{"formula": "Mg₅S₄F₂", "sg": "P4̄m2", "xc": "GGA-PBE", "formation energy from the elements [eV atom⁻¹]": -1.97}
{"formula": "NaZnP", "sg": "P4/nmm", "xc": "r²SCAN", "formation energy from the elements [eV atom⁻¹]": -0.54}
{"formula": "AgAs₂P₂Br", "sg": "P1̄", "xc": "r²SCAN", "formation energy from the elements [eV atom⁻¹]": -0.14}
{"formula": "Cs₂AgIBr₂", "sg": "Pnma", "xc": "HSEsol", "formation energy from the elements [eV atom⁻¹]": -1.42}
{"formula": "L21 Au₂TiIn", "xc": "GGA-PBEsol", "formation energy from the elements [eV atom⁻¹]": -0.33}
{"formula": "CsC8P", "sg": "C2/m", "xc": "r²SCAN", "formation energy from the elements [eV atom⁻¹]": -0.05}
{"formula": "Y2PtI2", "sg": "P-3m1", "xc": "r2SCAN+rVV10", "formation energy from the elements [eV atom⁻¹]": -1.42}
{"formula": "Y₄MgNi₂Bi", "sg": "I4/mcm", "xc": "r²SCAN", "formation energy from the elements [eV atom⁻¹]": -0.52}
{"formula": "orthorhombic perovskite KCdF₃", "xc": "r²SCAN", "formation energy from the elements [eV atom⁻¹]": -2.71}
{"formula": "Rb₂KCdF₅", "sg": "P4/mmm", "xc": "PBE0", "formation energy from the elements [eV atom⁻¹]": -2.64}
{"formula": "YRe₂", "sg": "P6₃/mmc", "experiment": "formation enthalpy -32.45 kcal/mol (298 K)", "xc": "r²SCAN", "formation energy from the elements [eV atom⁻¹]": -0.23}
{"formula": "Cr₂O₅", "sg": "C2/m", "xc": "HSE", "formation energy from the elements [eV atom⁻¹]": -1.56}